DFT results

bare W(110) versus amorphous Si3N4 with 4.3 NH2 and 4.3 NH per nm², initial uptake of tetrakis(ethylmethylamido)hafnium after the inhibitor (dimethylamino)trimethylsilane (100 Pa; a layer with a one-molecule gap in each cell wherever it stays), precursor at 10 Pa by transition-state theory on rev-vdW-DF2//r²SCAN+rVV10 (no better than guessing on published processes) (remark: this method missed its lab check on sticking probabilities; first steps on ideal surfaces, not a film's selectivity; one patch of a glass that a learned potential made; the slab has a lower form; this approach missed its lab check on selectivity) => log10 of the uptake selectivity for W(110) over Si3N4 (ratio of rates) at 150 °C 2.2, log10 of the uptake selectivity for W(110) over Si3N4 (ratio of rates) at 250 °C 3.5, log10 of the uptake selectivity for W(110) over Si3N4 (ratio of rates) at 350 °C 3.8